At the DFT (r2SCAN) level, MnNi2 (space group Cmcm) shows a main component Vzz of the EFG tensor at Mn of 0.32 ×10²¹ V/m², an EFG asymmetry parameter η at the Mn site of 0.00, a magnitude of the Mn quadrupole coupling constant of 2.59 MHz and a Mn NQR frequency ν_NQR (highest line) of 0.777 MHz.
At the DFT (r2SCAN) level, SrCu2Ga (space group Pmmn) shows a main component Vzz of the EFG tensor at Sr of -5.08 ×10²¹ V/m², an EFG asymmetry parameter η at the Sr site of 0.08, a magnitude of the Sr quadrupole coupling constant of 37.5 MHz, a Sr NQR frequency ν_NQR (highest line) of 6.24 MHz, a main component Vzz of the EFG tensor at Cu of 5.72 ×10²¹ V/m² and an EFG asymmetry parameter η at the Cu site of 0.27.
At the DFT (r2SCAN) level, AcPd2Al3 (space group P6/mmm) shows a main component Vzz of the EFG tensor at Ac of 23.5 ×10²¹ V/m², an EFG asymmetry parameter η at the Ac site of 0.00, a main component Vzz of the EFG tensor at Pd of -4.21 ×10²¹ V/m², an EFG asymmetry parameter η at the Pd site of 0.00, a magnitude of the Pd quadrupole coupling constant of 67.2 MHz and a Pd NQR frequency ν_NQR (highest line) of 20.1 MHz.
At the r²SCAN+U level, As2CaCoO7 (space group P21/c) shows a main component Vzz of the EFG tensor at Ca of 2.77 ×10²¹ V/m², an EFG asymmetry parameter η at the Ca site of 0.47, a magnitude of the Ca quadrupole coupling constant of 2.74 MHz, a Ca NQR frequency ν_NQR (highest line) of 0.573 MHz, a main component Vzz of the EFG tensor at Co of 7.56 ×10²¹ V/m² and an EFG asymmetry parameter η at the Co site of 0.96.
According to DFT (r2SCAN), Ag3La3Y2 (space group Immm) has a main component Vzz of the EFG tensor at Y of 7.05 ×10²¹ V/m² and an EFG asymmetry parameter η at the Y site of 0.36.
At the DFT (r2SCAN) level, La4Ni3Pb4 (space group R3) shows a main component Vzz of the EFG tensor at Ni of 5.66 ×10²¹ V/m², an EFG asymmetry parameter η at the Ni site of 0.25, a magnitude of the Ni quadrupole coupling constant of 22.2 MHz and a Ni NQR frequency ν_NQR (highest line) of 11.2 MHz.
According to DFT (r2SCAN), As2ClO10Y5 (space group C2/m) has a main component Vzz of the EFG tensor at As of -25.3 ×10²¹ V/m², an EFG asymmetry parameter η at the As site of 0.18, a magnitude of the As quadrupole coupling constant of 190 MHz, an As NQR frequency ν_NQR (highest line) of 95.6 MHz, a main component Vzz of the EFG tensor at Cl of 4.37 ×10²¹ V/m² and an EFG asymmetry parameter η at the Cl site of 0.56.
At the DFT (r2SCAN) level, AmGeNi2P (space group I4mm) shows a main component Vzz of the EFG tensor at Ni of -1.12 ×10²¹ V/m², an EFG asymmetry parameter η at the Ni site of 0.88, a magnitude of the Ni quadrupole coupling constant of 4.37 MHz, a Ni NQR frequency ν_NQR (highest line) of 2.45 MHz, a main component Vzz of the EFG tensor at Ge of 10.4 ×10²¹ V/m² and an EFG asymmetry parameter η at the Ge site of 0.00.
At the DFT (r2SCAN) level, Ga6InZn2 (space group C2/m) shows a main component Vzz of the EFG tensor at Zn of -5.67 ×10²¹ V/m², an EFG asymmetry parameter η at the Zn site of 0.90, a magnitude of the Zn quadrupole coupling constant of 16.7 MHz, a Zn NQR frequency ν_NQR (highest line) of 4.50 MHz, a main component Vzz of the EFG tensor at In of 7.85 ×10²¹ V/m² and an EFG asymmetry parameter η at the In site of 0.30.
According to r²SCAN+rVV10, K2NaTaTe4 (space group I-42m) has a main component Vzz of the EFG tensor at Te of 2.73 ×10²¹ V/m² and an EFG asymmetry parameter η at the Te site of 0.08.
According to DFT (r2SCAN), Ni2P2Sr (space group I4/mmm) has a main component Vzz of the EFG tensor at Sr of -1.12 ×10²¹ V/m², an EFG asymmetry parameter η at the Sr site of 0.00, a magnitude of the Sr quadrupole coupling constant of 8.22 MHz, a Sr NQR frequency ν_NQR (highest line) of 1.37 MHz, a main component Vzz of the EFG tensor at Ni of 1.46 ×10²¹ V/m² and an EFG asymmetry parameter η at the Ni site of 0.00.
At the DFT (r2SCAN) level, Ba2Ni5Sn4 (space group C2/m) shows a main component Vzz of the EFG tensor at Ba of -4.11 ×10²¹ V/m², an EFG asymmetry parameter η at the Ba site of 0.58, a magnitude of the Ba quadrupole coupling constant of 23.5 MHz and a Ba NQR frequency ν_NQR (highest line) of 12.4 MHz.
According to r²SCAN+rVV10, C17H17ClN2O (space group P-1) has a main component Vzz of the EFG tensor at O of -14.6 ×10²¹ V/m², an EFG asymmetry parameter η at the O site of 0.45, a magnitude of the O quadrupole coupling constant of 9.03 MHz, an O NQR frequency ν_NQR (highest line) of 2.61 MHz, a main component Vzz of the EFG tensor at Cl of 34.8 ×10²¹ V/m² and an EFG asymmetry parameter η at the Cl site of 0.15.
According to DFT (r2SCAN), Au6Ba2CuSi (space group R-3m) has a main component Vzz of the EFG tensor at Ba of -1.35 ×10²¹ V/m², an EFG asymmetry parameter η at the Ba site of 0.02, a magnitude of the Ba quadrupole coupling constant of 7.72 MHz, a Ba NQR frequency ν_NQR (highest line) of 3.86 MHz, a main component Vzz of the EFG tensor at Cu of -2.97 ×10²¹ V/m² and an EFG asymmetry parameter η at the Cu site of 0.00.
According to DFT (r2SCAN), AgMnOTe (space group P4/nmm) has a main component Vzz of the EFG tensor at Ag of 3.82 ×10²¹ V/m², an EFG asymmetry parameter η at the Ag site of 0.00, a main component Vzz of the EFG tensor at Mn of 4.14 ×10²¹ V/m², an EFG asymmetry parameter η at the Mn site of 0.00, a magnitude of the Mn quadrupole coupling constant of 33.0 MHz and a Mn NQR frequency ν_NQR (highest line) of 9.90 MHz.
At the DFT (r2SCAN) level, Sc6Zn2CN (space group Fm-3m) shows a main component Vzz of the EFG tensor at N of 0.00 ×10²¹ V/m².
According to r²SCAN+U, Ca2CuF6 (space group P42/mnm) has a main component Vzz of the EFG tensor at Ca of 2.86 ×10²¹ V/m², an EFG asymmetry parameter η at the Ca site of 0.80, a magnitude of the Ca quadrupole coupling constant of 2.82 MHz, a Ca NQR frequency ν_NQR (highest line) of 0.564 MHz, a main component Vzz of the EFG tensor at Cu of 30.6 ×10²¹ V/m² and an EFG asymmetry parameter η at the Cu site of 0.23.
At the DFT (r2SCAN) level, La2MgP4Pt3 (space group P-4m2) shows a main component Vzz of the EFG tensor at La of 2.14 ×10²¹ V/m², an EFG asymmetry parameter η at the La site of 0.09, a magnitude of the La quadrupole coupling constant of 10.7 MHz, a La NQR frequency ν_NQR (highest line) of 2.28 MHz, a main component Vzz of the EFG tensor at Mg of -0.13 ×10²¹ V/m² and an EFG asymmetry parameter η at the Mg site of 0.00.
At the DFT (r2SCAN) level, GeO2SSr (space group Cmcm) shows a main component Vzz of the EFG tensor at S of 13.4 ×10²¹ V/m², an EFG asymmetry parameter η at the S site of 0.12, a magnitude of the S quadrupole coupling constant of 22.5 MHz and a S NQR frequency ν_NQR (highest line) of 11.3 MHz.
According to DFT (r2SCAN), GaMg4Sr (space group Cmcm) has a main component Vzz of the EFG tensor at Sr of 3.70 ×10²¹ V/m², an EFG asymmetry parameter η at the Sr site of 0.32, a magnitude of the Sr quadrupole coupling constant of 27.3 MHz, a Sr NQR frequency ν_NQR (highest line) of 4.51 MHz, a main component Vzz of the EFG tensor at Ga of -2.35 ×10²¹ V/m² and an EFG asymmetry parameter η at the Ga site of 0.44.
According to DFT (r2SCAN), In4NiSc5 (space group P4/mmm) has a main component Vzz of the EFG tensor at Ni of 0.86 ×10²¹ V/m², an EFG asymmetry parameter η at the Ni site of 0.00, a magnitude of the Ni quadrupole coupling constant of 3.35 MHz and a Ni NQR frequency ν_NQR (highest line) of 1.68 MHz.
At the DFT (r2SCAN) level, In3IrSc3Si2 (space group P-62m) shows a main component Vzz of the EFG tensor at Sc of -1.67 ×10²¹ V/m², an EFG asymmetry parameter η at the Sc site of 0.63, a magnitude of the Sc quadrupole coupling constant of 8.89 MHz, a Sc NQR frequency ν_NQR (highest line) of 1.83 MHz, a main component Vzz of the EFG tensor at In of -13.1 ×10²¹ V/m² and an EFG asymmetry parameter η at the In site of 0.49.
According to DFT (r2SCAN), Bi3GaZr2 (space group P-4m2) has a main component Vzz of the EFG tensor at Zr of 1.57 ×10²¹ V/m², an EFG asymmetry parameter η at the Zr site of 0.33, a magnitude of the Zr quadrupole coupling constant of 6.68 MHz, a Zr NQR frequency ν_NQR (highest line) of 1.97 MHz, a main component Vzz of the EFG tensor at Ga of -11.0 ×10²¹ V/m² and an EFG asymmetry parameter η at the Ga site of 0.00.
According to DFT (r2SCAN), BCoMn (space group Pnma) has a main component Vzz of the EFG tensor at Mn of 0.51 ×10²¹ V/m², an EFG asymmetry parameter η at the Mn site of 0.34, a magnitude of the Mn quadrupole coupling constant of 4.05 MHz, a Mn NQR frequency ν_NQR (highest line) of 1.19 MHz, a main component Vzz of the EFG tensor at Co of 4.56 ×10²¹ V/m² and an EFG asymmetry parameter η at the Co site of 0.47.